DFT results

* diamond cubic Si, F_{i}-Au_{Si} associate, charge -1, spin 1/2, about Cs symmetry, nucleus: Si with 4 Si at 2.35 to 2.36 Å, 3.79 Å from the atom with the most spin: HSE06 (remark: sensitive to the k-mesh) net spin within the atom's Voronoi cell 0.033 electrons, local s-channel spin population (PAW-sphere projection) 0.003 electrons, integrated p spin density inside the atomic PAW sphere 0.011 electrons, atomic d spin population ρ_d (PAW sphere) 0.001 electrons